First-principles data

Q: What does r2SCAN ΔSCF on r2SCAN+rVV10 geometries give for a Hf atom (bonded to 4 N, and to O of the surface) of intact adsorbed Hf(NEtMe)4 on bare MgO(100) (coverage 0.71 per nm²) (remark: not checked against measurements; less sure for a transition metal in a compound)?
A: The Hf 4f7/2 binding energy minus that of Hf coordinated to 4 N in gas-phase TEMAHf is 0.01 eV, the initial-state part of the Hf 4f7/2 binding-energy shift relative to Hf bonded to 4 N in gaseous Hf(NEtMe)4 is 0.82 eV and the final-state (screening) contribution to the Hf 4f7/2 core-level shift relative to Hf bonded to 4 N in gaseous Hf(NEtMe)4 is -0.81 eV.

Task: estimate the r2SCAN ΔSCF on r2SCAN+rVV10 geometries result for a Hf atom (bonded to 4 Cl, and to N of the surface) of intact adsorbed HfCl4 on a-Si3N4 carrying 4.3 F and 4.3 NH per square nanometre (areal coverage of 0.86 per square nanometer) (remark: not checked against measurements; one small patch, and a learned potential made the glass; the surface is metastable, as it has a lower form; less sure for a transition metal in a compound).
Answer: Hf 4f7/2 core-level shift with respect to Hf bound to 4 Cl atoms in gaseous HfCl4 -1.96 eV, Hf 4f7/2 BE shift, initial-state part (reference: Hf bonded to 4 Cl in gas-phase HfCl4) -0.93 eV and final-state term of ΔBE(Hf 4f7/2) vs. gas-phase HfCl4 (reference Hf bonded to 4 Cl) -1.03 eV

Task: estimate the HSE06 ΔSCF on r2SCAN+rVV10 geometries result for a surface Hf atom (bonded to 4 O and 2 F, and to C of the adsorbate; 1.1 Å below the adsorbate-free surface's top heavy atom) beside intact adsorbed CO on fluorinated m-HfO2(001) with 7.6 bridging F/nm² (areal coverage of 0.95 per square nanometer) (remark: its lab check passed, but had no case like this; one of several forms of this termination; the surface is metastable, as it has a lower form; less sure for a transition metal in a compound).
Answer: Hf 4f7/2 chemical shift referenced to the substrate's own Hf 4f7/2 line 0.16 eV

Task: estimate the r2SCAN ΔSCF on r2SCAN+rVV10 geometries result for a Hf atom (in C6H17HfN2O; bonded to 2 N and O, and to 3 O of the surface) of the adsorbed product of the step O-Hf(NEtMe)3* + H2O → O-Hf(NEtMe)2(OH)* + HNEtMe (earlier: Hf(NEtMe)4 binds at O-H and loses NEtMe as HNEtMe) on hydroxylated h-La2O3(0001) with 10.0 OH nm⁻² (areal coverage of 0.83 per square nanometer) (remark: not checked against measurements; one of several forms of this termination; the surface is metastable, as it has a lower form; the product may have lower forms; a little less sure, as it converged slowly; less sure for a transition metal in a compound).
Answer: Hf 4f7/2 binding energy minus that of Hf coordinated to 4 N in gas-phase TEMAHf -1.06 eV and final-state (screening) contribution to the Hf 4f7/2 core-level shift relative to Hf bonded to 4 N in gaseous Hf(NEtMe)4 -0.64 eV

Task: estimate the r2SCAN ΔSCF on r2SCAN+rVV10 geometries result for a Hf atom (bonded to 4 F, and to 2 O of the surface) of intact adsorbed HfF4 on amorphous SiO2 surface with OSiMe3 and OH densities of 2.1 and 2.1 nm⁻², respectively (areal coverage of 0.69 per square nanometer) (remark: not checked against measurements; one small patch, and a learned potential made the glass; the surface is metastable, as it has a lower form; less sure for a transition metal in a compound).
Answer: Hf 4f7/2 core-level shift with respect to Hf bound to 4 F atoms in gaseous HfF4 -2.68 eV, Hf 4f7/2 BE shift, initial-state part (reference: Hf bonded to 4 F in gas-phase HfF4) -1.46 eV and final-state term of ΔBE(Hf 4f7/2) vs. gas-phase HfF4 (reference Hf bonded to 4 F) -1.22 eV

Task: estimate the PBEsol ΔSCF on r2SCAN+rVV10 geometries result for a Hf atom (in a molecule with no bond to the surface; bonded to 4 N) of intact adsorbed Hf(NEtMe)4 on hydroxylated alpha-phase Al2O3 (0001) with 15.3 × 10¹⁴ bridging OH groups per cm² (areal coverage of 0.73 per square nanometer) (remark: not checked against measurements; less sure for a transition metal in a compound).
Answer: Hf 4f7/2 binding energy minus that of Hf coordinated to 4 N in gas-phase TEMAHf -0.33 eV

Q: What does PBEsol ΔSCF on r2SCAN+rVV10 geometries give for a Hf atom (in a molecule with no bond to the surface; bonded to 4 I) of intact adsorbed HfI4 on H-covered Ru(0001) (θ = 1 ML, fcc sites) (areal coverage of 0.99 per square nanometer) (remark: not checked against measurements; a charge-transfer final state, so the main line may lie higher; less sure for a transition metal in a compound)?
A: The work-function-corrected Hf 4f7/2 binding energy shift vs. Hf with 4 bonded I neighbours in HfI4 vapour (Φ of the adsorbate-free surface added) is -1.65 eV.

Q: What does PBEsol ΔSCF on r2SCAN+rVV10 geometries give for a Hf atom (in Cl3Hf; bonded to 3 Cl, and to 3 F of the surface) of reacted HfCl4 (split into Cl3Hf (on F and Ga) and Cl (on Ga)) on fluorinated β-Ga2O3(010) (terminal F 2.9 nm⁻², bridging F 8.7 nm⁻²) (areal coverage of 0.73 per square nanometer) (remark: not checked against measurements; the surface is metastable, as it has a lower form; other products may be lower; less sure for a transition metal in a compound)?
A: The Hf 4f7/2 core-level shift with respect to Hf bound to 4 Cl atoms in gaseous HfCl4 is -0.10 eV.